Simulation summary

hexagonal BaAl2O4 (P6_3), Ba-site La, site 2a at 0 0 0
functional: r²SCAN with HSE06 band edges
remark: further charges may be stable
number of unpaired electrons per defect of charge +1: 0.00
number of unpaired electrons per defect of charge 0: 1

tetragonal Ta2RuPtSn2 (I-42d), vacant Sn site, in the growth that favours it most
functional: r²SCAN with HSE06 band edges
remark: further charges may be stable
energy of formation for net charge +1 with the electron chemical potential at the VBM: 3.88 eV
energy of formation for net charge 0 with the electron chemical potential at the VBM: 4.50 eV
energy of formation for net charge -1 with the electron chemical potential at the VBM: 5.35 eV
energy of formation for net charge -2 with the electron chemical potential at the VBM: 6.32 eV
energy of formation for net charge -3 with the electron chemical potential at the VBM: 7.55 eV

orpiment (As2S3), (010) facet, S-terminated, with S and As beneath, from the bulk band edges
functional: HSE06
EA: 3.61 eV

MgO (Fm-3m), Cu on Mg's site
functional: r²SCAN with HSE06 band edges
300 K emission peak width (FWHM) for capture of a VBM hole by the -1 charge state: 0.74 eV